When the reaction Al-O + CH3OH → Al-OCH3 + H-O of one molecule with one Al-O bond in amorphous phase of LaAlO3 (at a 1.72 Å scissile bond chosen as representative, where the attacked aluminum has 4 O ligands and the leaving oxygen binds 1 Al and 2 La at 127° and 127° to the bond) is calculated with r2SCAN+rVV10 (remark: a learned potential made the glass; other bonds change too; the molecule splits at another bond first; the attacked bond doesn't fully break), the ΔZPE of reaction (vs. free molecule + bare glass) is 0.13 eV.
When the reaction SnH3* + H* → SnH2* + H2(g) (elimination from an adsorbed fragment; the group's H leaves with the other site's H) at the two atoms of one dimer (Si-SnH3 and Si-H) on otherwise saturated H/Si(001)-(2×1) surface (simulation cell of area 2.36 nm²) is calculated with r2SCAN+rVV10 (remark: the path's product lies well above the lowest), the ZPE correction to the reaction energy, to the separated products is -0.15 eV.
When the reaction Si2Cl6 → SiCl3* + SiCl3* (dissociative adsorption; SiCl3 = trichlorosilyl) on W(110), with half a layer of O in threefold hollows (2×1) (1.13 nm² cell) is calculated with r2SCAN+rVV10, the zero-point vibrational energy (ZPVE) correction to the reaction energy of the product relative to the separated reactants is 0.05 eV.
When the reaction O-H* + BCl3 → O-BCl2* + HCl (first ligand exchange) on chlorinated α-Al2O3(0001) carrying 5.1 terminal Cl and 5.1 μ-OH groups per nm² (simulation cell of area 1.37 nm²) is calculated with r2SCAN+rVV10 (remark: other bonds change too), the ΔE_ZPE of reaction, separated products minus separated reactants is -0.13 eV.
When the reaction B-O + H2S → B-SH + H-O of one molecule with one B-O bond in borophosphosilicate glass with three B and two P to 14 Si (modelled as Si28B6P4O75) (at one 1.37 Å bond picked for a low transition state, with the attacked B bonded to 3 O, and the leaving O to 1 B and 1 Si at an angle of 118° to the bond) is calculated with r2SCAN+rVV10 (remark: the glass is a bond-switching model; the attacked bond doesn't fully break), the ΔZPE of reaction (vs. free molecule + bare glass) is 0.14 eV.
We ran r2SCAN+rVV10 on the reaction O-H* + O-AlMe2* → (O)2AlMe* + CH4 (later ligand exchange; following O-H* + AlMe3 → O-AlMe2* + CH4; the grafted Al is bonded to two O and one OH of the surface) on hydroxylated monoclinic HfO2 (001) with a bridging OH density of 7.6 nm⁻² (simulation cell of area 1.06 nm²) (remark: other bonds change too) and found that its ZPE correction to the reaction energy, to the separated products is -0.05 eV.
We ran r2SCAN+rVV10 on the reaction Hf-O + H2 → Hf-H + H-O of one molecule with one Hf-O bond in amorphous Hf2Si2O5N2 (at one 2.33 Å bond picked as typical, with the attacked Hf bonded to 5 O and 2 N, and the leaving O to 1 Si and 2 Hf at angles of 87° and 108° to the bond) (remark: a learned potential made the glass; other bonds change too; the attacked bond doesn't fully break) and found that its ΔZPE of reaction (vs. free molecule + bare glass) is 0.27 eV.
We ran r2SCAN+rVV10 on the reaction In-O + HCl → In-Cl + H-O of one molecule with one In-O bond in amorphous phase of InGaZnO4 (at one 2.12 Å bond chosen for a low-lying TS, where the attacked In has 6 O neighbors and the leaving O has 1 Zn and 2 In, at 116° and 138° to the bond) (remark: a learned potential made the glass; other bonds change too; the molecule falls apart with no barrier) and found that its ΔZPE of reaction (vs. free molecule + bare glass) is 0.17 eV.
We ran r2SCAN+rVV10 on the etch step HBr(g) → Br (on 2 W) + H (on 1 W) (HBr splitting its H-Br bond, starting over W and N) on bare tetragonal W2N(001), of the β-Mo2N type (cell area 1.46 nm²) (remark: the surface is metastable, as it has a lower form) and found that its zero-point vibrational energy correction to the reaction energy, separated reactants to product is 0.07 eV.
When the reaction Mg-O + HF → Mg-F + H-O of one molecule with one Mg-O bond in amorphous phase of MgAl2O4 (2.12 Å bond (low-product choice), Mg attacked with 5 O neighbours, leaving O with 1 Al and 3 Mg neighbours at 83°, 88° and 128° to the bond) is calculated with r2SCAN+rVV10 (remark: a learned potential made the glass; other bonds change too; the molecule falls apart with no barrier; the attacked bond doesn't fully break; includes a lasting rearrangement of the glass), the ΔZPE of reaction (vs. free molecule + bare glass) is 0.13 eV.
When the etch step (*Ge)2(*GeF)GeF + Cl(g) → (*Ge)2GeClF + *GeF• (Cl• breaking the Ge-Ge dimer bond) on Ge(100)-(2×1), with one F on each dimer atom (1.28 nm² cell) is calculated with r2SCAN+rVV10 (remark: without the halogen atom's spin-orbit coupling), the zero-point vibrational energy correction to the reaction energy, separated reactants to product is 0.02 eV.
We ran r2SCAN+rVV10 on the reaction O-SiH3* + OH → O-SiH2(OH)* + H (ligand's substitution by a radical; following O-H* + SiH3(NiPr2) → O-SiH3* + HNiPr2; the grafted Si is bonded to one O of the surface) on hydroxylated α-cristobalite SiO2(101) (single silanols, 4.9 OH/nm²) (simulation cell of area 1.63 nm²) and found that its ΔE_ZPE of reaction, separated products minus separated reactants is -0.03 eV.